Simulation summary

Within PBE0@PBE, a N$_{\mathrm{O}}$ center (site 5 of 5) in matteuccite (NaH$_3$SO$_5$) (10% N-doped) (remark: doubtful) is found to have a computed widest gap in the density of states around E$_F$ of 5.271 eV. A two-dimensional structure of ordered W$_{0.5}$Mo$_{0.5}$Te$_2$ (space group No. 31) (thickness of 2 layers) was studied in PBE+D3(BJ), where its work function equals 4.43 eV. NbWS$_2$Se$_2$ (space group No. 187) was studied in r²SCAN, where its density of states within about 0.4 eV of the Fermi energy equals 0.368 states/eV per atom. a wurtzite aluminum phosphide(10-10) slab (16.7 Å thick) was studied in PBE, where its ionization energy equals 5.69 eV. a CoMn(110) slab (space group No. 221) (4.0 Å thick) was studied in PBE, where its density of states within about 0.2 eV of the Fermi energy equals 1.513 states/eV per atom, its spin polarisation near the Fermi level equals 43.96 % and its largest atomic spin magnetic moment equals 2.920 μB. A two-dimensional structure of epsilon-molybdenum trioxide (layer count 1) was studied in LDA, where its electron affinity equals 7.15 eV. Experiment gives MoO3 (Pnma) an electron affinity of 6.4 eV. Within PET-OMat-S (machine-learned potential), a (11-20) slab of Mg3SSeTe (space group No. 156) (4.2 Å film) is found to have a γ$_{surf}$ of 0.30 J/m^2. Within PBEsol, a (110)-oriented film of ordered Ta$_{0.25}$Nb$_{0.75}$ (thickness: approx. 12 Å) is found to have a unit-cell edge length a of 4.629 Å, a cell length b of 6.547 Å, an average nearest-neighbour interatomic distance of 2.768 Å and a z$_{max}$ − z$_{min}$ of the atomic positions of 9.076 Å. A Sn$_{\mathrm{Sb}}$ center in a sheet of ordered BiSbSe$_{0.5}$Te$_{2.5}$ (1 of 4 replaced) was studied in HSE06, where its computed E$_{gap}$ (HOMO-LUMO) equals 0.000 eV. A sheet of MoSTe (space group Cm) (3 layers) was studied in HSE06@PBE, where its computed minimum direct energy gap equals 1.064 eV. Within PBE, indium monotelluride (space group No. 225) is found to have an E$_{form}$ of -0.30 eV per atom. When InTe (I4/mcm) is measured, the formation enthalpy is -17.2 kcal/mol (298 K). Within PBE, a Bi$_{\mathrm{Ge}}$ center in ordered WGe$_{0.5}$Si$_{1.5}$ (space group No. 38) (25% Bi-doped) is found to have a density of states within about 0.4 eV of the Fermi energy of 0.192 states/eV per atom. a layered lithium cobalt oxide(11-20) slab (space group No. 166) (8.4 Å thick) was studied in RPBE, where its work function equals 4.04 eV. Measurements on LiCoO2 (R-3m) find a work function of 4.36 eV (p-type). A two-dimensional structure of indium sulfide (space group No. 166) (thickness of 2 layers) was studied in PBE+D3(BJ), where its ionization energy equals 6.68 eV. A neutral Vac$_{\mathrm{Li}}$ center (site 1 of 2) in Li$_3$Al$_2$GaO$_6$ (space group No. 12) (periodic cell with 48 atoms) was studied in r²SCAN, where its mean radial shift ⟨Δr⟩ of the defect's first neighbours (negative if inward) equals 0.055 Å and its largest displacement of a host atom equals 0.111 Å. Within r²SCAN, ordered Ge$_{0.5}$Si$_{2.5}$N$_4$ (space group No. 6) is found to have a CBM effective mass of 0.44 m0.